DFT results

O_i near the a-HfO2/a-InGaZnO4 interface, 3.8 Å into amorphous HfO2 from interface 1, bonded to 3 Hf at charge +2 and to 1 Ga + 2 Hf + 1 In at charge -2
functional: TASK
remark: one site in one model; a metastable level in HSE06; the defect moves or rebonds away from this site; its depth differs with its charge; the same calculation in HSE06 missed its lab check
transition level above valence band of amorphous InGaZnO4 (-1/-2): 0.30 eV

C substituting for O near the a-SiO2/a-InGaZnO4 interface, within non-crystalline InGaZnO4, 2.5 Å from interface no. 2
functional: HISS
remark: one site in one model; a metastable level in HSE06; includes a wider rearrangement of the stack; an unsure charge correction; its depth differs with its charge; the same calculation in HSE06 missed its lab check
transition level above valence band of amorphous InGaZnO4 (+3/+2): 2.22 eV

O_i near the a-Al2O3/a-InGaZnO4 interface, amorphous Al2O3 layer, 0.9 Å away from interface 2, bonded to 2 oxygen when the charge is +2 and to 3 aluminum when it is -2
functional: TASK
remark: one site in one model; a metastable level in HSE06; the glass itself may hold the carrier; the same calculation in HSE06 missed its lab check
transition level above valence band of amorphous InGaZnO4 (-1/-2): 0.96 eV